First-principles data

Within SevenNet-l3i5 (machine-learned potential), Al2Ge2O7 (No. 12) is found to have a shear modulus (Hill average) of 64.62 GPa, a Young's modulus (Hill average) of 170.8 GPa, a Poisson's ratio (Hill average) of 0.322, a longitudinal speed of sound in a polycrystal of 7.601 km/s, a transverse speed of sound in a polycrystal of 3.898 km/s and an elastic Debye temperature of 583.7 K.
Within HSE06, In2AlGaSbAs3 (Cm) (remark: without LO-TO splitting) is found to have a highest zone-center phonon of 334 cm-1.
Within SCAN+rVV10, Hf2Ti2Ru (No. 166) is found to have a volume of 18 Å³/atom.
Within PET-OMat-S (machine-learned potential), LaFeF6 (No. 225) (+1.6% biaxial (110) strain at constant perpendicular cell length) is found to have a lowest optical phonon at the zone centre (negative if imaginary) of 43.44 cm⁻¹.